With hybrid DFT (HSE06), we obtain for Mg on Al's site next to N on O's site in α-Al2O3 (R-3c) (charge +3, spin 1/2, about C1 symmetry, nucleus: Al with 6 O at 1.79 to 2.15 Å, 2.56 Å from the atom with the most spin) a ²⁷Al C<sub>Q</sub> of 8.34 MHz, an EFG asymmetry (V<sub>xx</sub> − V<sub>yy</sub>)/V<sub>zz</sub> of 0.30, a local spin population from Voronoi analysis of 0.002 electrons and an integrated p spin density inside the atomic PAW sphere of 0.001 electrons.
With PBEsol on HSE06 geometries, we obtain for B replacing Al neighboring Li replacing Al (BAl–LiAl) in wurtzite aluminum nitride (charge -1, spin 1/2, about C1 symmetry, nucleus: Al with 4 N at 1.86 to 1.96 Å, 1.96 Å from the atom with the most spin) a ²⁷Al C<sub>Q</sub> of 6.08 MHz and a local spin population from Voronoi analysis of 0.002 electrons.